DFT results

When oxygen vacancy in low-density amorphous InGaZnO₄ (5.24 g/cm³) (O-site average, CN(O–In) = 4) is calculated with r²SCAN (remark: a learned potential made the glass; not checked against measurements), the energy relative to the average O site (charge +2) is -0.10 eV.